Computed values

At the G0W0@r²SCAN level, wolframite-type InTaO₄ (start: r²SCAN) shows a minimum direct G0W0 band gap (r2SCAN starting point) of 5.86 eV and a r2SCAN-based G0W0 direct–fundamental gap difference of 0.20 eV. At the G0W0@r²SCAN level, Ba₂RhNbO₆ in #63 (start: r²SCAN) shows a minimum direct G0W0 band gap (r2SCAN starting point) of 1.38 eV and a r2SCAN-based G0W0 direct–fundamental gap difference of 0.11 eV.